Calculated properties

- electron-impact cracking of P₂H₄ gas to PH₂PH⁺ + H + 2e⁻, parent molecule: diphosphane: PBE0-D3(BJ)//ωB97X-D3(BJ) (remark: not checked against measurements) thermochemical threshold energy at 0 K 11.22 eV
- gas-phase dissociative ionization e⁻ + ZnH(SiMe3) → ZnH + SiMe3⁺ + 2 e⁻: B2GP-PLYP-D3(BJ)//ωB97X-D3(BJ) (remark: not checked against measurements) thermochemical threshold energy at 0 K 9.02 eV
- gas-phase ion-pair formation e⁻ + NHSiMe3 → (CH3)2SiNH⁺ + CH3⁻ + e⁻, parent molecule: trimethylsilylaminyl radical: PBE0-D3(BJ)//ωB97X-D3(BJ) (remark: not checked against measurements) thermochemical threshold energy at 0 K 10.08 eV
- electron-impact cracking of TeHCl gas to TeH⁺ + Cl + 2e⁻: ωB97M-V//ωB97X-D3(BJ) (remark: not checked against measurements) thermochemical threshold energy at 0 K 11.53 eV